{"formula": "cubic InAl3P4", "sg": "No. 215", "case": "Cd_Al defect, ordered alloy", "xc": "DD-RSH-CAM", "shortest Cd–P separation, defect charge +1 [Å]": 2.56, "off-centre displacement of the Cd atom at charge +1 [Å]": 0.02, "shortest Cd–P separation, defect charge 0 [Å]": 2.52, "off-centre displacement of the Cd atom at charge 0 [Å]": 0.07, "shortest Cd–P separation, defect charge -1 [Å]": 2.54, "off-centre displacement of the Cd atom at charge -1 [Å]": 0.01}